Calculated properties

MoWSe3Te (P3m1), -1.6% [0001] uniaxial strain
functional: HSE06
theoretical smallest valence-to-conduction band gap at the same k-point: 1.838 eV

Bi2Sb2Se3STe2 (R3m)
functional: PET-OMAD-S+D3(BJ) (machine-learned potential)
formation energy from the elements: -0.2 eV/atom

In5As3Sb2 (I-4m2)
functional: PBEsol
bulk modulus: 50 GPa

Bi2CuNi3 (P-6m2)
functional: r²SCAN
formation energy from the elements: 0.4 eV/atom

cubic CaZrO3 (Pm-3m)
functional: r²SCAN
electron effective mass: 0.53 m₀

Zr2CN (R-3m)
functional: optB88-vdW
N(E) within ~0.2 eV of E_F: 0.249 states/eV per atom
average Fermi velocity: 8.359 10⁵ m/s

HgCu2O4 (I41/amd)
functional: SevenNet-0 (machine-learned potential)
stiffness matrix element C44: 17.45 GPa
VRH Poisson's ratio: 0.360
polycrystalline longitudinal elastic wave velocity v_l: 3.083 km s⁻¹
isotropic aggregate V_S: 1.443 km s⁻¹
Debye temperature from elastic wave velocities: 207.4 K

Zn2PbPSb (P4mm), external pressure of 4 GPa
functional: r²SCAN
lattice parameter along the a axis: 3.923 Å
c lattice constant: 7.639 Å
density: 6.930 g/cm^3
mean nearest-neighbour (NN) spacing: 2.639 Å
shortest P–neighbor distance in the first coordination shell: 2.500 Å
distance from phosphorus to the furthest atom in its first coordination sphere: 2.500 Å